Calculated properties

AgIn [C2/m, monoclinic], biaxially strained by +3% in the (001) plane, cell otherwise fixed by r2SCAN meta-GGA -> lowest optical phonon at the zone centre (negative if imaginary) 47.87 cm⁻¹